Ru impurity at the bcc-Mo Σ11(332)[1-10] STGB, X_Mo substitutional at the GB, distance to GB plane 1.9 Å, one X atom per 0.93 nm²
functional: r²SCAN
remark: this method missed its lab check
ΔE<sub>seg</sub> (bulk Mo substitutional reference, negative = exothermic segregation): -1.00 eV